DFT results

Ba6Se3TeS2 [#12], (001) biaxial strain, ε = -2%
functional: DFT (r2SCAN)
static dielectric constant ε_0: 13

NaK2TlBr4 [Cmmm]
functional: DFT (r2SCAN)
static dielectric constant ε_0: 10

CaHfGeO5 [C2/c], +3% biaxial strain in the (001) plane
functional: DFT (PBEsol)
static dielectric constant ε_0: 20

LiLa2CuO2S2 [#115]
functional: r²SCAN+D4
static dielectric constant ε_0: 18

Mg2YSbO6 [#148], keeping the Mg2BiSbO6 lattice
functional: r²SCAN+D3(BJ)
static dielectric constant ε_0: 12

Rb2LiTcO4 [#82]
functional: r²SCAN+D3(BJ)
remark: doubtful
static dielectric constant ε_0: 8

Ti2Pt2PbSi [P-4m2]
functional: DFT (PBEsol)
remark: doubtful
static dielectric constant ε_0: 27

Na3Li3TePo2 [#44], under uniaxial strain of +2.25% in the [001] direction, other dimensions fixed
functional: DFT (PBEsol)
static dielectric constant ε_0: 10

MgZn4SeTe4 [#44], under uniaxial strain of +2.4% in the [001] direction
functional: DFT (PBEsol)
remark: doubtful
static dielectric constant ε_0: 11

NaO [#12]
functional: DFT (PBEsol)
static dielectric constant ε_0: 5

CsRbCa2P2 [P4mm]
functional: DFT (PBEsol)
static dielectric constant ε_0: 13

Rb2CaThO4 [#10], (010) in-plane biaxial strain of +3.6%, no out-of-plane cell relaxation
functional: DFT (PBEsol)
static dielectric constant ε_0: 20

Ba4SeTe3 [Cmmm], +1.6% biaxial strain in the (001) plane
functional: DFT (PBEsol)
static dielectric constant ε_0: 14

Sr2H3Br [#164], keeping the Ba2H3Br lattice
functional: DFT (r2SCAN)
static dielectric constant ε_0: 29

CdZn4SSe4 [I-4m2]
functional: DFT (PBEsol)
remark: doubtful
static dielectric constant ε_0: 10

RaSnF6 [R-3], at 3 GPa
functional: DFT (r2SCAN)
static dielectric constant ε_0: 7

Sr2CP2ClBr [#8]
functional: DFT (PBEsol)
static dielectric constant ε_0: 11

MgTa2O6 [#136], (001) biaxial strain, ε = +3%
functional: DFT (r2SCAN)
static dielectric constant ε_0: 38
experiment: unstrained MgTa2O6 (P42/mnm): static permittivity = 30.3 (ceramic, microwave frequency)

KCuSe [#63], keeping the KCuS lattice
functional: DFT (r2SCAN)
static dielectric constant ε_0: 6